Simulation summary

Within r2SCAN+rVV10, ReC2O2I2 (R-3) is found to have an elastic constant (C11) of 18.7 GPa, an elastic constant (C12) of 4.1 GPa, an elastic constant (C13) of 4.8 GPa, an elastic constant (C33) of 27.4 GPa, an elastic constant (C44) of 3.9 GPa and an elastic constant (C14) of 0.7 GPa.

Within r2SCAN+rVV10, SrSnS2 (P2_1/c) is found to have an elastic constant (C44) of 19.4 GPa, an elastic constant (C55) of 11.5 GPa, an elastic constant (C66) of 12.6 GPa, an elastic constant (C15) of -2.0 GPa, an elastic constant (C25) of -0.6 GPa and an elastic constant (C35) of -11.4 GPa.

Within DFT-r2SCAN, Mn2VTe4 (C2/m) is found to have an elastic constant (C11) of 84.8 GPa, an elastic constant (C12) of 43.3 GPa, an elastic constant (C13) of 30.4 GPa, an elastic constant (C22) of 84.4 GPa, an elastic constant (C23) of 35.1 GPa and an elastic constant (C33) of 93.3 GPa.

NiSi (Pmmn) was studied in DFT-r2SCAN, where its elastic constant (C11) equals 185 GPa, its elastic constant (C12) equals 182 GPa, its elastic constant (C13) equals 128 GPa, its elastic constant (C22) equals 251 GPa, its elastic constant (C23) equals 129 GPa and its elastic constant (C33) equals 442 GPa.

Ba2Rh2Sn2N (C2/m) was studied in DFT-r2SCAN, where its elastic constant (C44) equals 25.2 GPa, its elastic constant (C55) equals 23.0 GPa, its elastic constant (C66) equals 25.7 GPa, its elastic constant (C15) equals -6.0 GPa, its elastic constant (C25) equals 5.5 GPa and its elastic constant (C35) equals 0.8 GPa.

Mg2Zn4Ga3 (P-1) was studied in DFT-r2SCAN, where its elastic constant (C11) equals 130 GPa, its elastic constant (C12) equals 42.4 GPa, its elastic constant (C13) equals 41.3 GPa, its elastic constant (C22) equals 92.6 GPa, its elastic constant (C23) equals 60.9 GPa and its elastic constant (C33) equals 106 GPa.

SnIrS4 (P2/m) was studied in r2SCAN+rVV10, where its elastic constant (C11) equals 167 GPa, its elastic constant (C12) equals 58.0 GPa, its elastic constant (C13) equals 17.7 GPa, its elastic constant (C22) equals 148 GPa, its elastic constant (C23) equals 27.7 GPa and its elastic constant (C33) equals 54.7 GPa.

Y6AuIn5 (Cmmm) was studied in DFT-r2SCAN, where its elastic constant (C11) equals 113 GPa, its elastic constant (C12) equals 24.1 GPa, its elastic constant (C13) equals 61.3 GPa, its elastic constant (C22) equals 115 GPa, its elastic constant (C23) equals 58.4 GPa and its elastic constant (C33) equals 81.2 GPa.

Within r2SCAN+rVV10, C20H10CoN12 (P-1) is found to have an elastic constant (C11) of 32.5 GPa, an elastic constant (C12) of 8.9 GPa, an elastic constant (C13) of 9.4 GPa, an elastic constant (C22) of 29.2 GPa, an elastic constant (C23) of 12.3 GPa and an elastic constant (C33) of 27.5 GPa.

C2H7CeO8S (P-1) was studied in r2SCAN+rVV10, where its elastic constant (C44) equals 13.0 GPa, its elastic constant (C55) equals 25.0 GPa, its elastic constant (C66) equals 19.3 GPa, its elastic constant (C14) equals 1.5 GPa, its elastic constant (C15) equals 0.9 GPa and its elastic constant (C16) equals 0.8 GPa.

Within DFT-r2SCAN, FeSiB (C2/m) is found to have an elastic constant (C46) of -12.6 GPa.

Within r2SCAN+rVV10, C8H9BrOS (P-1) is found to have an elastic constant (C24) of 0.8 GPa, an elastic constant (C25) of -0.6 GPa, an elastic constant (C26) of -2.6 GPa, an elastic constant (C34) of -1.2 GPa, an elastic constant (C35) of -1.1 GPa and an elastic constant (C36) of 0.4 GPa.

HfFeBC (P4/nmm) was studied in DFT-r2SCAN, where its elastic constant (C11) equals 370 GPa, its elastic constant (C12) equals 205 GPa, its elastic constant (C13) equals 110 GPa, its elastic constant (C33) equals 489 GPa, its elastic constant (C44) equals 113 GPa and its elastic constant (C66) equals 212 GPa.

(H3O)Cl·H2O (P2_1/c) was studied in r2SCAN+rVV10, where its elastic constant (C44) equals 10.2 GPa, its elastic constant (C55) equals 9.8 GPa, its elastic constant (C66) equals 10.3 GPa, its elastic constant (C15) equals 0.0 GPa, its elastic constant (C25) equals 0.7 GPa and its elastic constant (C35) equals -3.4 GPa.

Within r2SCAN+rVV10, Th(C2O4)2·2H2O (C2/c) is found to have an elastic constant (C11) of 35.2 GPa, an elastic constant (C12) of 18.9 GPa, an elastic constant (C13) of 21.7 GPa, an elastic constant (C22) of 85.3 GPa, an elastic constant (C23) of 88.6 GPa and an elastic constant (C33) of 119 GPa.

Within DFT-r2SCAN, Ag5PdF8 (I-4) is found to have an elastic constant (C11) of 106 GPa, an elastic constant (C12) of 63.3 GPa, an elastic constant (C13) of 56.8 GPa, an elastic constant (C33) of 66.2 GPa, an elastic constant (C44) of 2.7 GPa and an elastic constant (C66) of 24.5 GPa.